Simulation summary

a free-standing (011) film of 6 cation layers cut from polar orthorhombic (Pca21) Hf0.5Zr0.5O2, polar axis c, Hf and Zr in alternate planes, with 1 × (F⁻ added on the positive face and O replaced by F on the negative face) per 37 Å² cell / r²SCAN on r²SCAN+rVV10 geometries (remark: not checked against measurements) / surface energy σ (mean of both faces, relative to the crystal and free HF and H2O at 0 K): 0.97 J m⁻² / relative energy ΔE with the bulk m-phase (P21/c) and isolated HF and H2O at 0 K as reference states: 431.6 meV per cation / energy of the parent bulk crystal relative to the bulk monoclinic (P21/c) phase: 54.6 meV per cation / per-pair energy of placing charges on the bare film's surfaces by reaction with HF and elimination of H2O (negative means energetically favourable): -4.176 eV / ΔE_vac (P+ surface minus P− surface): 1.90 eV
slab model of the monoclinic ZrO2 (110) surface (P21/c, free-standing, 8 cation layers), 3 O replaced by NH on each surface per 39 Å² cell / one-shot HSE06 on r²SCAN+rVV10 orbitals and geometries (remark: not checked against measurements) / surface energy σ (mean of both faces, relative to the crystal and free NH3 and H2O at 0 K): 2.73 J m⁻² / relative energy ΔE with the bulk m-phase (P21/c) and isolated NH3 and H2O at 0 K as reference states: 819.9 meV per cation / energy of reaction of the bare film with NH3 to release H2O, per O replaced by NH (exothermic if negative): 1.086 eV
isolated HfO2(110) slab of 3 cation layers cleaved from the bulk polar orthorhombic Pmn21 phase, Miller indices referred to a 3.4 × 5.1 × 3.8 Å cell, clean surface / PBEsol on r²SCAN+rVV10 geometries (remark: not checked against measurements) / surface energy σ (mean of both faces): 1.34 J m⁻² / ΔE_tot w.r.t. the bulk P21/c phase: 763.8 meV per cation / energy of the parent bulk crystal relative to the bulk monoclinic (P21/c) phase: 115.1 meV per cation / size of the vacuum-level shift from one face to the other: 0.00 eV